ZrNi6Al (space group P4/mmm) by HSE06 => calculated band gap 0.0 eV
Ta3Al5 (space group Pmmm, no. 47) by HSE03 => mean density of states in a window of roughly ±0.2 eV centred on E_F 0.422 states/eV per atom
TbY2AuZn2 (space group P-3m1, no. 164) by HSE06 => cell volume per atom 23 A^3/atom
CoNbO3 (space group R-3, no. 148) by PBEsol => unit-cell edge length a 5.218 Å, c lattice constant 13.41 Å, ρ 6.295 g/cc, average nearest-neighbor distance ⟨d_NN⟩ 1.980 Å
Ag2TiSe3 (space group Imm2, no. 44), constrained to the Ag2SnSe3 lattice by HSE06 => calculated band gap 1.7 eV
Al2Ir (space group P4/mmm) by PBEsol => mean density of states in a window of roughly ±0.4 eV centred on E_F 0.326 states/eV per atom, VRH shear modulus G 75.40 GPa, VRH Young's modulus 194.7 GPa, frequency of the highest optical mode at Γ in the computed cell 466.9 cm^-1, Poisson's ratio from the Hill-averaged bulk and shear moduli 0.291, polycrystalline longitudinal elastic wave velocity v_l 5.629 km s⁻¹
Sc2SnSeS3 (space group Cm, no. 8) by PET-OMat-S (machine-learned potential) => cell volume per atom 25 A^3/atom
NbRuSi (space group P-6m2, no. 187) by WC => cell volume per atom 15 A^3/atom